{"compound": "monoclinic Ni2Ru2Ir", "space_group": "P21/m", "method": "r2SCAN meta-GGA", "average volume per atom [Å³ per atom]": 13}
{"compound": "trigonal WMo3Te4Se4", "space_group": "P3m1", "method": "r2SCAN+rVV10", "average volume per atom [Å³ per atom]": 23}
{"compound": "monoclinic FeNi4Cu2", "space_group": "C2/m", "method": "r2SCAN meta-GGA", "average volume per atom [Å³ per atom]": 11}
{"compound": "tetragonal Rh2PtIn", "space_group": "I-4m2", "method": "r2SCAN meta-GGA", "average volume per atom [Å³ per atom]": 16}
{"compound": "orthorhombic Mo12PtGe3", "space_group": "Pmmm", "method": "r2SCAN meta-GGA", "average volume per atom [Å³ per atom]": 15}
{"compound": "monoclinic CsPuVS4", "space_group": "P21/m", "method": "r2SCAN+rVV10", "average volume per atom [Å³ per atom]": 27}
{"compound": "Zr3TiC2Sb2", "space_group": "P3m1", "method": "r2SCAN meta-GGA", "average volume per atom [Å³ per atom]": 17}
{"compound": "monoclinic Rb2TiI4Br2", "space_group": "C2/m", "method": "r2SCAN+rVV10", "average volume per atom [Å³ per atom]": 36}
{"compound": "orthorhombic Rb2NaAgBr4", "space_group": "Imma", "method": "r2SCAN+rVV10", "average volume per atom [Å³ per atom]": 31}
{"compound": "CaRh2As2", "space_group": "P4/nmm", "method": "r2SCAN meta-GGA", "average volume per atom [Å³ per atom]": 18}
{"compound": "orthorhombic LaNiAl2", "space_group": "Cmcm", "method": "r2SCAN meta-GGA", "average volume per atom [Å³ per atom]": 20}
{"compound": "Rb3Tb2DyO6", "space_group": "C2/m", "method": "r2SCAN meta-GGA", "average volume per atom [Å³ per atom]": 17}